monoclinic AuAsSe (No. 8) was studied in HSE06+D3(BJ) (remark: without LO-TO splitting), where its top zone-centre optical mode equals 221 cm^-1.
cubic Gd<sub>3</sub>ScO (No. 221) (ε<sub>biax</sub> = -2.4% in the (001) plane) was studied in PBEsol (remark: not the ground state; without LO-TO splitting), where its top zone-centre optical mode equals 367 cm^-1.
tetragonal La<sub>2</sub>Rh<sub>4</sub>FeNiB<sub>2</sub> (No. 139) was studied in rev-vdW-DF2 (remark: doubtful: it includes the strain energy of another functional's geometry), where its ΔH<sub>f</sub> equals -0.51 eV per atom.
BaSrAu4 (C2/m) was studied in HSE06, where its calculated electronic band gap equals 0.00 eV.
rhombohedral BaB<sub>2</sub>SnO<sub>6</sub> (No. 148) (ε<sub>biax</sub> = -1% in the (0001) plane) was studied in r²SCAN, where its a equals 4.989 Å, its unit cell dimension c equals 17.89 Å, its mass per unit volume equals 4.826 g cm⁻³, its mean NN distance equals 1.574 Å, its shortest Sn nearest-neighbour distance equals 2.048 Å and its distance from Sn to its farthest first-shell neighbor equals 2.048 Å.
Al4Se3O2 (C2/m) was studied in PBEsol, where its ΔH<sub>f</sub> equals -1.29 eV per atom.
Within HSE06, tetragonal ScNbO<sub>4</sub> (scandium niobate) (No. 88) (lattice parameters set to YNbO<sub>4</sub> values) is found to have a mean NN distance of 1.947 Å and a ⟨d<sub>NN</sub>⟩ (Sc site, 8-fold coordination) of 2.335 Å.
LaPd2Si (R-3m) was studied in HSE06 (remark: without LO-TO splitting), where its top zone-centre optical mode equals 292 cm^-1.
Within r2SCAN+D3(BJ), rhombohedral HfS<sub>2</sub> (hafnium disulfide) (No. 166) (pressure: 1 GPa) is found to have an atomic volume of 22.0 Å³/atom.
rhombohedral Mg<sub>3</sub>MnSe<sub>2</sub>Te<sub>2</sub> (No. 160) was studied in PET-OMat-S+D3(BJ) (machine-learned potential) (remark: not the ground state), where its ΔH<sub>f</sub> equals -0.81 eV per atom.
triclinic MgGa<sub>2</sub>Se<sub>3</sub>Te (No. 1) (+0.75% uniaxial strain parallel to [010]) was studied in PBEsol, where its ε(0) equals 10.5.
triclinic ordered CdNSe<sub>1.5</sub>S<sub>1.5</sub> (No. 1) was studied in rVV10, where its atomic volume equals 20.5 Å³/atom.